Simulation summary

crystal & symmetry & case & theory & specific surface energy [J m⁻²] \\
\hline
(0001)-oriented D019 Ti3Ga surface & P63/mmc & 6.9-Å-thick slab & PET-OMAD-S (machine-learned potential) & 1.9 \\